First-principles data

According to r²SCAN+rVV10, an O atom (bonded to C, and to Ru of the surface; one of 2 alike) of intact adsorbed dicobalt hexacarbonyl tert-butylacetylene on clean RuAl(110) surface (adsorbed at a surface density of 1.00 × 10¹⁴ per cm²) (remark: partly dissociated, with a bond stretched by over 18%; at best metastable, as a reacted form is lower) has an internuclear distance of the oxygen-carbon bond of 1.23 angstrom, a length of the O-Ru bond to the substrate of 2.26 angstrom and a vertical offset Δz from the highest non-H atom of the pre-adsorption surface of 2.3 angstrom.

At the r²SCAN+rVV10 level, an O atom (bonded to C, and to Zr of the surface; accepting an H bond from O) of intact adsorbed CF3COOH on hydroxylated monoclinic ZrO₂(1̄11) surface (4.5 bridging OH/nm²) (adsorbed at a surface density of 0.75 × 10¹⁴ per cm²) (remark: at best metastable, as a reacted form is lower; a bond of the surface opens) shows an internuclear distance of the oxygen-carbon bond of 1.34 angstrom, a length of the O-Zr bond to the substrate of 2.14 angstrom, a d(H···A) of the H-bond accepted from O of 1.98 angstrom and a vertical offset Δz from the highest non-H atom of the pre-adsorption surface of 0.6 angstrom.